half-Heusler NiTiSb, (111) facet, non-spin-polarized; r²SCAN+rVV10; specific surface energy 1.5 J m⁻²
cubic Sn3Ca (Pm-3m), (111) facet; PBE; specific surface energy 0.4 J m⁻²
cubic aluminum fluoride, (211) facet; r²SCAN+rVV10; specific surface energy 1.1 J m⁻²
tetragonal ZnPt2 (I4/mmm), (105) facet; PBE; specific surface energy 1.5 J m⁻²
rhombohedral yttrium orthoaluminate (YAlO3) (R-3c), (10-14) facet; r2SCAN; specific surface energy 1.5 J m⁻²
half-Heusler NiLuSb, (110) facet, non-spin-polarized; r²SCAN+rVV10; specific surface energy 1.7 J m⁻²
tetragonal PdSrO2 (P4/mmm), (001) facet, alternate slab termination; r2SCAN; specific surface energy 1.7 J m⁻²
cubic AuPdBa2 (Fm-3m), (110) facet; r2SCAN; specific surface energy 0.5 J m⁻²
tetragonal Al3AuIr5Zr (P4/mmm), (113) facet; r2SCAN; specific surface energy 2.5 J m⁻²
AuBe5-type Cu5Zr, (110) facet; r²SCAN+rVV10; specific surface energy 2.2 J m⁻²
KHf2Se4 (P2/m), (001) surface; PBE; specific surface energy 0.2 J m⁻²
marcasite-type ruthenium diantimonide, (110) facet; PBE; specific surface energy 1.1 J m⁻²